We ran DFT-PBEsol on Mg2Pt4Pd2B in I4/mmm (remark: without LO-TO splitting) and found that its highest Γ-point phonon frequency is 655 cm-1. We ran PET-MAD-S 1.6 (machine-learned potential) on MgTiAuPd in F-43m (remark: without LO-TO splitting) and found that its highest Γ-point phonon frequency is 270 cm-1. When W₂RuPt in Cmmm is calculated with DFT-PBEsol (remark: without LO-TO splitting), the highest Γ-point phonon frequency is 224 cm-1. When GeTe in Cmcm is calculated with DFT (LDA) (remark: doubtful: it relaxed to a cell whose proportions differ from the given one's by over 8%; without LO-TO splitting), the highest Γ-point phonon frequency is 262 cm-1. As measured, GeTe (rhombohedral, R3m) has a highest zone-centre phonon of 122 cm⁻¹ (A1 mode, Raman). We ran DFT-HSE06 on MgLu₃O in Pm3̄m (+2% equibiaxial strain in (111)) (remark: without LO-TO splitting) and found that its highest Γ-point phonon frequency is 325 cm-1. When SrZnAsI in R3̄m (lattice fixed to that of CaZnAsI) is calculated with rVV10 (remark: without LO-TO splitting), the highest Γ-point phonon frequency is 203 cm-1. When Cu₂ZnSnSe₃Te in Cm (+1.2% equibiaxial strain in (001)) is calculated with DFT-PBEsol (remark: without LO-TO splitting), the highest Γ-point phonon frequency is 212 cm-1. We ran PET-OMat-S (machine-learned potential) on MgY₂Ni₂ in Immm (at 1.5 GPa) (remark: without LO-TO splitting) and found that its highest Γ-point phonon frequency is 280 cm-1. We ran DFT-r2SCAN on Ca₂InPN₄ in Pmn2₁ (remark: without LO-TO splitting) and found that its highest Γ-point phonon frequency is 932 cm-1. We ran WC on CdSnN2 in I-42d (remark: without LO-TO splitting) and found that its highest Γ-point phonon frequency is 631 cm-1. We ran DFT-PBEsol on SrGa₄ in I4/mmm (remark: without LO-TO splitting) and found that its highest Γ-point phonon frequency is 226 cm-1. When Sr₂CaRuS₆ in I4/m is calculated with DFT-HSE06 (remark: without LO-TO splitting), the highest Γ-point phonon frequency is 455 cm-1. When ordered LiBa₀.₅Sr₀.₅As in P3̄m1 is calculated with DFT-PBEsol (remark: without LO-TO splitting), the highest Γ-point phonon frequency is 368 cm-1. When AlW₄ in I4/m is calculated with DFT-PBEsol (remark: without LO-TO splitting), the highest Γ-point phonon frequency is 315 cm-1. When ordered In₀.₃₇₅Ga₀.₆₂₅Se₀.₆₂₅S₀.₃₇₅ in P3m1 (+1.5% (0001) biaxial strain, out-of-plane dimension fixed) is calculated with r²SCAN+D3(BJ) (remark: without LO-TO splitting), the highest Γ-point phonon frequency is 310 cm-1. We ran DFT-r2SCAN on Ti2GaGe3 in Amm2 (+1.6% biaxial strain in the (001) plane) (remark: without LO-TO splitting) and found that its highest Γ-point phonon frequency is 281 cm-1. When Sb₄Se₃ in R3̄m (+2% [11̄00] uniaxial strain, lateral dimensions fixed) is calculated with r²SCAN+D3(BJ) (remark: without LO-TO splitting), the highest Γ-point phonon frequency is 196 cm-1. We ran DFT-PBEsol on CsInSe₂ in C2/c (remark: without LO-TO splitting) and found that its highest Γ-point phonon frequency is 236 cm-1. When Pd₂AgZn in P4/mmm is calculated with PET-OMat-S (machine-learned potential) (remark: without LO-TO splitting), the highest Γ-point phonon frequency is 199 cm-1. When Ag₅Pd in R32 is calculated with DFT-PBEsol (remark: without LO-TO splitting), the highest Γ-point phonon frequency is 186 cm-1. When Nb2TaMo in Pmmm is calculated with PET-OMAD-S (machine-learned potential) (remark: without LO-TO splitting), the highest Γ-point phonon frequency is 235 cm-1. When Sc2TeSe3 in P1 (-4.5% biaxial strain in the (010) plane) is calculated with PET-OMat-S (machine-learned potential) (remark: without LO-TO splitting), the highest Γ-point phonon frequency is 283 cm-1. We ran PET-OMAD-S (machine-learned potential) on Si4GeSn3 in R3m (-1% biaxial strain in the (0001) plane) (remark: without LO-TO splitting) and found that its highest Γ-point phonon frequency is 447 cm-1. We ran PET-OMAD-S (machine-learned potential) on ordered In₀.₅Ga₀.₂₅Al₀.₂₅P in Pm (remark: without LO-TO splitting) and found that its highest Γ-point phonon frequency is 409 cm-1. We ran DFT-r2SCAN on V₃P in Pm3̄n (remark: without LO-TO splitting) and found that its highest Γ-point phonon frequency is 346 cm-1. When Rb₂SrCd₂S₄ in C2/m (-1% equibiaxial strain in (001)) is calculated with DFT-PBEsol (remark: without LO-TO splitting), the highest Γ-point phonon frequency is 296 cm-1. We ran PET-OMat-S (machine-learned potential) on Rh2AuGe in P4/mmm (on the lattice of Rh2CuGe) (remark: without LO-TO splitting) and found that its highest Γ-point phonon frequency is 292 cm-1. We ran DFT-PBEsol on chalcopyrite CdSiAs2 in I-42d (+1.5% shear strain between [110] and [001]) (remark: without LO-TO splitting) and found that its highest Γ-point phonon frequency is 381 cm-1. When Ta₂VMnCo₂ in C2/m is calculated with DFT-PBEsol (remark: without LO-TO splitting), the highest Γ-point phonon frequency is 348 cm-1. When ordered AlAs₀.₂Sb₀.₈ in R3m (shear strain of +1.5% between the [0001] and [112̄0] directions) is calculated with DFT-r2SCAN (remark: without LO-TO splitting), the highest Γ-point phonon frequency is 359 cm-1. We ran r²SCAN+D3(BJ)-ATM on MgIn₂GeN₄ in I4̄2m (remark: without LO-TO splitting) and found that its highest Γ-point phonon frequency is 701 cm-1. When Ag₂HgSiSe₄ in I4̄2m is calculated with DFT-r2SCAN (remark: without LO-TO splitting), the highest Γ-point phonon frequency is 404 cm-1.